DFT results

Au1 Y1 [Cmcm], fixed YPd cell / DFT (PBEsol) / theoretical band gap 0.00 eV
Al1 Si1 Ta4 [I422] / r²SCAN-L / theoretical band gap 0.00 eV
Ca1 Ga1 Ti1 [P4/nmm], fixed CaScGa cell / PBEsol+DMFT / theoretical band gap 0.00 eV
Pt1 S3 Se3 Sn2 [P3m1], pressurized to 2 GPa / evGW0@r²SCAN / theoretical band gap 0.69 eV